{"formula": "OsRbCsO4", "sg": "I-4, no. 82", "xc": "HISS+SOC", "bulk elastic modulus [GPa]": 15}
{"formula": "Hf2ZrCaO7", "sg": "C2, no. 5", "xc": "HSE06", "min. optical phonon freq. at Γ (imag. as negative) [1/cm]": 55.86}
{"formula": "BiIn2NaI6", "sg": "R3, no. 146", "xc": "HISS", "single-crystal elastic constant C13 [GPa]": 9.67, "single-crystal elastic constant C33 [GPa]": 12.76, "single-crystal elastic constant C44 [GPa]": 4.45, "VRH Poisson's ratio": 0.384, "longitudinal sound velocity v_l (polycrystalline) [km s⁻¹]": 1.889, "transverse acoustic velocity v_T in polycrystalline form [km s⁻¹]": 0.819}
{"formula": "Ga4TeSeS2", "sg": "Cm, no. 8", "case": "(100) in-plane biaxial strain of -1%", "xc": "rVV10", "min. optical phonon freq. at Γ (imag. as negative) [1/cm]": 55.67}
{"formula": "Sr4SnPbO8", "sg": "C2/m", "xc": "HSE06", "remark": "doubtful: it includes the strain energy of another functional's geometry", "formation energy [eV/atom]": -2.22}
{"formula": "ZrNiAgAl", "sg": "P-3m1", "xc": "EAM (force field)", "bulk elastic modulus [GPa]": 91}
{"formula": "NbTaSr2F14", "sg": "Pm, no. 6", "xc": "SevenNet-0+D3(BJ) (machine-learned potential)", "formation energy [eV/atom]": -3.42}
{"formula": "RhCaSi", "sg": "P4/nmm, no. 129", "xc": "PBEsol", "formation energy [eV/atom]": -0.87}
{"formula": "ZnScRbCl6", "sg": "P312, no. 149", "xc": "r²SCAN", "remark": "doubtful", "electron band mass [mₑ]": 2.23}
{"formula": "ZnCu2SiS3Se", "sg": "Cm, no. 8", "xc": "PBEsol", "transverse acoustic velocity v_T in polycrystalline form [km s⁻¹]": 2.806, "Debye temperature derived from elastic moduli [K]": 355.2}
{"formula": "ordered AlP0.6As0.4", "sg": "Imm2, no. 44", "xc": "LDA", "remark": "doubtful", "electron band mass [mₑ]": 0.32}
{"formula": "SnCaLi2Te2Se2", "sg": "Fmm2, no. 42", "xc": "PBEsol", "volume per atom [Å^3/atom]": 25.3}